Simulation summary

Calculations on the recoil ejection of CuI from the surface of initially bare Cu(111), then modified (added I: 1.5 per nm²) (kick along the outward normal to the group CuI as a whole with ligands that it shared with its neighbours, which has 9 Cu-Cu and 2 I-Cu bonds to the surface and whose Cu lies 2.22 Å below the highest atom, 0.66 nm² cell at 0 K, one trajectory after a recoil of 5.343 eV) with r2SCAN molecular dynamics yield a force pulling the CuI back (at 248.76 fs) of 0.61 eV/Å and a force pulling the CuI back (at 337.05 fs) of 0.23 eV/Å.